1. Nb2V3Al [R-3m], +1.2% biaxial strain in the (11-20) plane: r²SCAN lattice parameter a 4.936 Å, lattice parameter c 13.29 Å, ρ$_{calc}$ 6.580 g/cc, mean nearest-neighbor separation 2.613 Å, distance from niobium to the closest atom in its first coordination shell 2.872 Å, maximum first-shell bond length around niobium 3.326 Å
2. trigonal BeZn$_{2}$Se$_{2}$Te [P3m1]: HSE06 lattice parameter a 4.016 Å, lattice parameter c 9.822 Å, ρ$_{calc}$ 5.147 g/cc, mean nearest-neighbor separation 2.381 Å